First-principles data

HSE06 run on KPSe5Ti in P-1, #2 finished: a-axis length = 18.86 angstrom, lattice parameter b = 7.425 angstrom, lattice parameter c = 6.902 angstrom
rSCAN run on alpha-N5P3 in C2/c, #15, As-for-P substitution (site 2 of 2), with 16.7% arsenic finished: calculated largest energy gap near the Fermi level = 4.126 eV, calculated E_gap (HOMO-LUMO) = 4.126 eV [expt.: N5P3 (amorphous): optical gap = 5.1 eV (film, approximate value)]
HSE06 run on Ga2Al3 in R-3m, Zn substituting for Al (next to 6 Al and 6 Ga), 1 in 21 (remark: doubtful) finished: electronic density of states near the Fermi level (within about 0.4 eV) = 0.316 states/eV per atom
r²SCAN+D3(BJ) run on Ga3In5Se7Te in Pm, #6, neutral Se antisite on the Ga site (site 3 of 3), 32-atom cell, μi = μi(pure element) finished: formation energy E_f = 2.20 eV
r²SCAN run on (001) RhSn4 surface in I41/acd, #142, 11.6 Å thick film finished: nearest-neighbor distance averaged over all atoms = 2.719 angstrom, distance between the top and bottom atomic planes of the slab = 8.874 angstrom, separation of the closest pair of atoms = 2.675 angstrom
r²SCAN run on Al6Sc2Zr in P6/mmm, #191 finished: atomic volume = 18.1 Å³/atom
HSE06 run on CGeSi6 in R3m, #160, P-for-Ge substitution, site fraction 1/4 finished: electronic density of states near the Fermi level (within about 0.4 eV) = 0.092 states/eV per atom
mBEEF run on In4NP3 in Pmm2, #25, Si-for-N substitution, site fraction 1/4 finished: calculated E_gap (HOMO-LUMO) = 0.000 eV